{"formula": "AlGaSb₂", "sg": "R3m", "xc": "DFT (r2SCAN)", "electron-phonon coupling λ with 0.1 holes per atom in r2SCAN": 0.33, "logarithmic mean energy of the phonons that couple with 0.1 holes per atom in r2SCAN [meV]": 13.6, "superconducting temperature by anisotropic theory with 0.1 holes per atom in r2SCAN [K]": 0.1, "superconducting temperature with 0.1 holes per atom in r2SCAN [K]": 0.1}
{"formula": "chalcopyrite GaCuTe₂", "xc": "DFT (r2SCAN)", "electron-phonon coupling λ with 0.1 holes per atom in r2SCAN": 0.19, "logarithmic mean energy of the phonons that couple with 0.1 holes per atom in r2SCAN [meV]": 10.1, "superconducting temperature by anisotropic theory with 0.1 holes per atom in r2SCAN [K]": 0.0, "superconducting temperature with 0.1 holes per atom in r2SCAN [K]": 0.0}
{"formula": "pyrite-type GeN₂", "xc": "DFT (r2SCAN)", "electron-phonon coupling λ with 0.1 holes per atom in r2SCAN": 0.29, "logarithmic mean energy of the phonons that couple with 0.1 holes per atom in r2SCAN [meV]": 54.2, "superconducting temperature by anisotropic theory with 0.1 holes per atom in r2SCAN [K]": 0.2, "superconducting temperature with 0.1 holes per atom in r2SCAN [K]": 0.2}
{"formula": "Cu₃La₃Sb₄", "sg": "I-43d", "xc": "DFT (r2SCAN)", "electron-phonon coupling λ with 0.1 holes per atom in r2SCAN": 0.39, "logarithmic mean energy of the phonons that couple with 0.1 holes per atom in r2SCAN [meV]": 11.4, "superconducting temperature by anisotropic theory with 0.1 holes per atom in r2SCAN [K]": 0.4, "superconducting temperature with 0.1 holes per atom in r2SCAN [K]": 0.4}
{"formula": "Sr₃AsP₂", "sg": "P-62m", "xc": "DFT (r2SCAN)", "electron-phonon coupling λ with 0.1 holes per atom in r2SCAN": 0.28, "logarithmic mean energy of the phonons that couple with 0.1 holes per atom in r2SCAN [meV]": 13.3, "superconducting temperature by anisotropic theory with 0.1 holes per atom in r2SCAN [K]": 0.0, "superconducting temperature with 0.1 holes per atom in r2SCAN [K]": 0.0}
{"formula": "HgAg₂GeS₄", "sg": "Pc", "xc": "DFT (r2SCAN)", "electron-phonon coupling λ with 0.1 holes per atom in r2SCAN": 0.59, "logarithmic mean energy of the phonons that couple with 0.1 holes per atom in r2SCAN [meV]": 7.5, "superconducting temperature by anisotropic theory with 0.1 holes per atom in r2SCAN [K]": 1.7, "superconducting temperature with 0.1 holes per atom in r2SCAN [K]": 1.5}
{"formula": "SnHgAg₂TeSe₃", "sg": "Cm", "xc": "DFT (r2SCAN)", "electron-phonon coupling λ with 0.1 holes per atom in r2SCAN": 0.28, "logarithmic mean energy of the phonons that couple with 0.1 holes per atom in r2SCAN [meV]": 5.9, "superconducting temperature by anisotropic theory with 0.1 holes per atom in r2SCAN [K]": 0.0, "superconducting temperature with 0.1 holes per atom in r2SCAN [K]": 0.0}
{"formula": "MgHg4Te5", "sg": "I-4m2", "xc": "DFT (r2SCAN)", "electron-phonon coupling λ with 0.1 holes per atom in r2SCAN": 0.27, "logarithmic mean energy of the phonons that couple with 0.1 holes per atom in r2SCAN [meV]": 4.8, "superconducting temperature by anisotropic theory with 0.1 holes per atom in r2SCAN [K]": 0.0, "superconducting temperature with 0.1 holes per atom in r2SCAN [K]": 0.0}
{"formula": "GaMgAgTe₃", "sg": "Cm", "xc": "DFT (r2SCAN)", "electron-phonon coupling λ with 0.1 holes per atom in r2SCAN": 0.22, "logarithmic mean energy of the phonons that couple with 0.1 holes per atom in r2SCAN [meV]": 6.4, "superconducting temperature by anisotropic theory with 0.1 holes per atom in r2SCAN [K]": 0.0, "superconducting temperature with 0.1 holes per atom in r2SCAN [K]": 0.0}